We ran r²SCAN+rVV10 with HSE06 band edges on chromium(110)/yttrium tantalate (010) and found that its n-type Schottky barrier is 1.15 eV.
We ran r²SCAN+rVV10 with HSE06 band edges on platinum(001)/Ca-ended calcium stannate (010) and found that its n-type Schottky barrier is 1.31 eV.
When cubic lithium fluoride (100) covered by hexagonal strontium(0001) is calculated with r²SCAN+rVV10 with HSE06 band edges (remark: this method failed a lab check: a barrier's change between two metals on one substrate), the n-type Schottky barrier is 4.30 eV and the p-type Schottky barrier is 7.55 eV.
When tin selenide (100) (Pnma) covered by cubic platinum(111) is calculated with r²SCAN+rVV10 with HSE06 band edges (remark: this method failed a lab check: a barrier's change between two metals on one substrate), the n-type Schottky barrier is 0.336 eV and the p-type Schottky barrier is 0.647 eV.
We ran r²SCAN+rVV10 with HSE06 band edges on hexagonal aluminum nitride (11-20) covered by orthorhombic molybdenum diphosphide (010), fit 2 (remark: this method failed a lab check: a barrier's change between two metals on one substrate) and found that its n-type Schottky barrier is 2.53 eV and its p-type Schottky barrier is 3.12 eV.
We ran r²SCAN+rVV10 with HSE06 band edges on cubic barium sulfide (100) covered by cubic TmIn3(100), fit 2 (remark: this method failed a lab check: a barrier's change between two metals on one substrate; 4f levels left out) and found that its n-type Schottky barrier is 0.240 eV and its p-type Schottky barrier is 2.82 eV.
When R-3m Bi(0001) on Fm-3m CdF2(111) is calculated with r²SCAN+rVV10 with HSE06 band edges (remark: this method failed a lab check: a barrier's change between two metals on one substrate), the n-type Schottky barrier is 0.343 eV and the p-type Schottky barrier is 4.88 eV.
When Cmcm HfGe2(010) on I-4 Cu2ZnGeTe4(001) is calculated with r²SCAN+rVV10 with HSE06 band edges (remark: this method failed a lab check: a barrier's change between two metals on one substrate), the n-type Schottky barrier is 0.0923 eV and the p-type Schottky barrier is 0.297 eV.
We ran r²SCAN with HSE06 band edges on the Rh2Si/indium arsenide (110) interface (remark: this method failed a lab check: a barrier's change between two contacts on one III–V crystal; this method failed a lab check: a barrier's change between two nitrides or other such compounds on Si or Ge) and found that its n-type Schottky barrier is -0.531 eV and its p-type Schottky barrier is 0.781 eV.
We ran r²SCAN with HSE06 band edges on the niobium/Ga2AsSb(001) interface (remark: this method failed a lab check: a barrier's change between two contacts on one III–V crystal; this method failed a lab check: a barrier's change between two nitrides or other such compounds on Si or Ge) and found that its n-type Schottky barrier is 0.151 eV and its p-type Schottky barrier is 0.260 eV.
We ran r²SCAN with HSE06 band edges on W on In2AsP(001) (remark: this method failed a lab check: a barrier's change between two contacts on one III–V crystal; this method failed a lab check: a barrier's change between two nitrides or other such compounds on Si or Ge) and found that its n-type Schottky barrier is -0.0469 eV and its p-type Schottky barrier is 0.798 eV.
We ran r²SCAN+rVV10 with HSE06 band edges on orthorhombic Ge2ON2(110) covered by tetragonal Ta2Ni(110) (remark: this method failed a lab check: a barrier's change between two metals on one substrate) and found that its n-type Schottky barrier is 1.23 eV and its p-type Schottky barrier is 3.23 eV.